Calculated properties

Calculations on tetragonal strontium hafnium titanium oxide Sr<sub>3</sub>HfTiO<sub>7</sub> (space group I4mm) (+0.75% uniaxial strain along [001]) with MACE-MPA-0 (machine-learned potential) yield an energy relative to the unstrained cell of 0.503 meV/atom and a uniaxial stress, positive in tension of 1.505 GPa.
With DFT-PBEsol, we obtain for trigonal ZnCd<sub>2</sub>SeTe<sub>2</sub> (space group P3m1) (-0.8% biaxial strain in the (10-10) plane) an energy relative to the unstrained cell of 1.009 meV/atom and a mean in-plane stress, positive in tension of -0.583 GPa.
With PET-OMat-S (machine-learned potential), we obtain for AlB2-type VB<sub>2</sub> (space group P6/mmm) (+1.6% uniaxial strain along [1-100], other dimensions held) an energy relative to the unstrained cell of 3.992 meV/atom and a uniaxial stress, positive in tension of 10.03 GPa.
Calculations on Ruddlesden-Popper SnSr<sub>2</sub>O<sub>4</sub> (space group I4/mmm) (-2% biaxial strain in the (100) plane) with PET-OMAD-S (machine-learned potential) yield an energy relative to the unstrained cell of 10.74 meV/atom and a mean in-plane stress, positive in tension of -6.067 GPa.
With vdW-DF-C09, we obtain for cubic strontium boride SrB<sub>6</sub> (space group Pm-3m) (-2.4% uniaxial strain along [110]) an energy relative to the unstrained cell of 3.877 meV/atom and a uniaxial stress, positive in tension of -4.902 GPa.
With SevenNet-l3i5+D3(BJ) (machine-learned potential), we obtain for trigonal HfSSe (space group P3m1) (+4.5% shear strain between [1-100] and [0001]) an energy relative to the unstrained cell of 2.333 meV/atom and a shear stress of 0.737 GPa.
Calculations on Zn3SSe2 (space group I-4m2) (-2% uniaxial strain along [001]) with DFT-PBEsol yield an energy relative to the unstrained cell of 1.340 meV/atom and a uniaxial stress, positive in tension of -0.988 GPa.
Calculations on SiO2 (space group Ima2) (-3.6% biaxial strain in the (001) plane) with DFT-PBEsol yield an energy relative to the unstrained cell of 15.25 meV/atom and a mean in-plane stress, positive in tension of -3.275 GPa.
Calculations on cubic AlLaO<sub>3</sub> (space group Pm-3m) (-2.25% biaxial strain in the (001) plane, other dimensions held) with PET-MAD-S 1.6 (machine-learned potential) yield an energy relative to the unstrained cell of 17.08 meV/atom and a mean in-plane stress, positive in tension of -12.02 GPa.
With rigid-ion Morse (force field), we obtain for orthorhombic TiSi<sub>2</sub>O<sub>6</sub> (space group C222) (-1.5% biaxial strain in the (001) plane) an energy relative to the unstrained cell of 2.615 meV/atom and a mean in-plane stress, positive in tension of -1.809 GPa.
Calculations on trigonal magnesium zinc oxide MgZn<sub>2</sub>O<sub>3</sub> (space group P-3m1) (+3% biaxial strain in the (0001) plane) with DFT-PBE yield an energy relative to the unstrained cell of 17.00 meV/atom and a mean in-plane stress, positive in tension of 8.691 GPa.
With PET-OMat-S+D3(BJ) (machine-learned potential), we obtain for β-GaSe (+0.8% biaxial strain in the (0001) plane) an energy relative to the unstrained cell of 1.082 meV/atom and a mean in-plane stress, positive in tension of 0.865 GPa.
With PET-MAD-S 1.6 (machine-learned potential), we obtain for tetragonal HfSi<sub>5</sub>N<sub>8</sub> (space group I-4) (-0.8% uniaxial strain along [001]) an energy relative to the unstrained cell of 0.371 meV/atom and a uniaxial stress, positive in tension of -1.348 GPa.
Calculations on tetragonal lanthanum bismuth aluminum oxide LaBiAl<sub>2</sub>O<sub>6</sub> (space group I-42m) (+1.5% uniaxial strain along [100]) with DFT-PBEsol yield an energy relative to the unstrained cell of 2.047 meV/atom and a uniaxial stress, positive in tension of 4.280 GPa.
Calculations on orthorhombic ordered Mg<sub>0.5</sub>Zn<sub>0.5</sub>O (space group Pmmn) (-2% biaxial strain in the (010) plane) with rigid-ion Morse (force field) yield an energy relative to the unstrained cell of 8.708 meV/atom and a mean in-plane stress, positive in tension of -7.910 GPa.
With GFN1-xTB (tight binding), we obtain for a sheet of WSSe (-0.8% biaxial strain in its plane) an energy relative to the unstrained cell of 1.611 meV/atom and a mean in-plane stress, positive in tension of -1.080 N/m.